Computed values

Si(100)-(2×1), with one H on each dimer atom, Cl atom (bonded to Ta; Cl-Ta 2.32 Å; one of 4 alike) of intact adsorbed TaCl5, coverage 0.85 per nm²; PBEsol ΔSCF on r2SCAN+rVV10 geometries (remark: not checked against measurements); ΔE$_b$(Cl 2p3/2) relative to the Ta-bound Cl site in an isolated TaCl$_5$ molecule (2.27 Å from its non-H neighbor): -2.43 eV
amorphous HfO2 with 6.7 OH per nm², Cl atom (bonded to Mo; one of 2 alike) of intact adsorbed MoOCl4, coverage 0.84 per nm²; r2SCAN ΔSCF on r2SCAN+rVV10 geometries (remark: not checked against measurements; one small patch, and a learned potential made the glass; at best metastable, as a reacted form is lower; a bond of the surface opens; less sure, as electrons probably drifted into a level that the hole pulls down); Cl 2p3/2 core-electron binding energy shift (ΔCEBE) relative to Cl bound to Mo in an isolated MoOCl$_4$ molecule: -2.51 eV; final-state relaxation contribution to the Cl 2p3/2 chemical shift from chlorine bonded to molybdenum in the free MoOCl$_4$ molecule: -1.11 eV
adsorbate-free Ru(0001), Cl atom (bonded to Zr, and to 2 Ru of the surface; one of 2 alike) of intact adsorbed ZrCl4, surface coverage 0.99 nm⁻²; r2SCAN ΔSCF on r2SCAN+rVV10 geometries (remark: not checked against measurements); ΔE$_B$(Cl 2p3/2) relative to Zr-bonded Cl in ZrCl$_4$ gas with the surface's pre-adsorption work function added: -1.92 eV; initial-state part of BE(Cl 2p3/2) + Φ(adsorbate-free surface) − BE(2p3/2 of Zr-bonded Cl in ZrCl$_4$ gas): 0.82 eV; electronic relaxation part of the work-function-corrected chlorine 2p3/2 XPS shift vs. Cl attached to Zr in ZrCl$_4$ vapour (Φ of the adsorbate-free surface added): -2.74 eV
β-Si$_3$N$_4$ (0001) with surface densities of 6.0 nm⁻² for NH$_2$ and 6.0 nm⁻² for NH, Cl atom (in ClH2Si; bonded to Si) of the adsorbed product of the step N-H* + SiH2Cl2 → N-SiH2Cl* + HCl, surface coverage 0.67 nm⁻²; PBEsol ΔSCF on r2SCAN+rVV10 geometries (remark: not checked against measurements; the product may have lower forms); Cl 2p3/2 core-electron binding energy shift (ΔCEBE) relative to Cl bound to Si in an isolated SiH$_2$Cl$_2$ molecule: -2.44 eV
Ir(111)-(2×2) with 0.25 ML of O in fcc sites, Cl atom (bonded to Ir of the surface) of reacted Si2Cl6 (split into Cl2Si (on Ir and O), Cl3OSi (with O from the slab, on Ir) and Cl (on Ir)), surface coverage 0.98 nm⁻²; RPBE ΔSCF on r2SCAN+rVV10 geometries (remark: not checked against measurements; other products may be lower); ΔE$_B$(Cl 2p3/2) relative to Si-bonded Cl in Si$_2$Cl$_6$ gas with the surface's pre-adsorption work function added: -3.79 eV
bare Mo(110), Cl atom (in Cl3MoO; bonded to Mo, and to 3 Mo of the surface) of the adsorbed product of the step MoOCl4 → MoOCl3* + Cl*, coverage 0.89 per nm²; r2SCAN ΔSCF on r2SCAN+rVV10 geometries (remark: not checked against measurements; the product may have lower forms); ΔE$_B$(Cl 2p3/2) relative to Mo-bonded Cl in MoOCl$_4$ gas with the surface's pre-adsorption work function added: -1.60 eV; initial-state part of BE(Cl 2p3/2) + Φ(adsorbate-free surface) − BE(2p3/2 of Mo-bonded Cl in MoOCl$_4$ gas): 0.78 eV; electronic relaxation part of the work-function-corrected chlorine 2p3/2 XPS shift vs. Cl attached to Mo in MoOCl$_4$ vapour (Φ of the adsorbate-free surface added): -2.38 eV
clean α-Al$_2$O$_3$(0001), Cl atom (bonded to Al of the surface) of the adsorbed product of the step HfCl4 → HfCl3* + Cl*, surface coverage 0.73 nm⁻²; HSE06 ΔSCF on r2SCAN+rVV10 geometries (remark: not checked against measurements; the product may have lower forms); Cl 2p3/2 core-electron binding energy shift (ΔCEBE) relative to Cl bound to Hf in an isolated HfCl$_4$ molecule: -3.52 eV
OH-terminated α-cristobalite SiO$_2$(101) bearing 4.9 single Si–OH groups per square nanometer, Cl atom (bonded to Al; accepting an H bond from O; one of 2 alike) of intact adsorbed AlCl3, surface coverage 0.61 nm⁻²; PBEsol ΔSCF on r2SCAN+rVV10 geometries (remark: not checked against measurements); Cl 2p3/2 core-electron binding energy shift (ΔCEBE) relative to Cl bound to Al in an isolated AlCl$_3$ molecule: -1.42 eV